{"compound": "α-Al2O3", "space_group": "R-3c", "system": "Ca on Al's site next to Si on Al's site, charge -1, spin 1/2, about C1 symmetry, nucleus: Ca with 6 O at 2.06 to 2.29 Å, part of the defect, 3.1 Å from the atom with the most spin", "method": "HSE06", "remark": "this charge is never the stable one; the isotropic part lacks core polarization", "⁴³Ca hyperfine tensor eigenvalue of smallest absolute value [MHz]": -0.03, "principal ⁴³Ca hyperfine coupling of middle magnitude [MHz]": 0.06, "⁴³Ca principal hyperfine constant A3 (largest in magnitude) [MHz]": -0.27}
{"compound": "GaP:Si (F-43m, [Si] = 1.5×10²¹ cm⁻³, 6.25% of the P sublattice)", "system": "periodic array of neutral dopants, at the undoped r2SCAN lattice, no spin-orbit coupling", "method": "HSE06 on r2SCAN geometries", "remark": "not checked against measurements", "E_VBM − EF (pristine host, rigid bands, equal hole concentration) [eV]": 0.341, "rigid-band DOS at EF of the host at the same p-type carrier concentration [per eV per cm³]": 7.1e+21}
{"compound": "H/Ge(111) at a coverage of one H on every top-layer Ge atom", "system": "etch step (*Ge)Si(OH)3 + H2O(g) → *GeH + Si(OH)4(g) (H2O breaking the last Si-Ge back bond), 1.25 nm² cell", "method": "transition-state theory on r2SCAN+rVV10", "remark": "this method missed its lab check on barriers", "log10 of the forward rate per vacant site (s⁻¹) from the gas at a reactant partial pressure of 1 Torr and 25 °C": -9.9, "log10 of the forward rate per vacant site (s⁻¹) from the gas at a reactant partial pressure of 1 Torr and 250 °C": -4.9, "log10 of the forward rate per vacant site (s⁻¹) from the gas at a reactant partial pressure of 1 Torr and 600 °C": -2.1, "log10(k/s⁻¹) for barrier crossing from the adsorbed state at 25 °C": -7.1, "log10(k/s⁻¹) for barrier crossing from the adsorbed state at 250 °C": 1.1, "log10(k/s⁻¹) for barrier crossing from the adsorbed state at 600 °C": 5.5}
{"compound": "gaseous Cu(nacnac)(C2H4)", "system": "name: (N,N'-dimethyl-2,4-pentanediiminato)(ethylene)copper", "method": "G0W0@ωB97X-D3(BJ)//ωB97X-D3(BJ)", "remark": "not checked against measurements", "ionization energy of occupied level 31, counted from the highest, degenerate levels grouped [eV]": 23.9, "ionization energy of occupied level 32, counted from the highest, degenerate levels grouped [eV]": 24.5, "ionization energy of occupied level 33, counted from the highest, degenerate levels grouped [eV]": 27.5}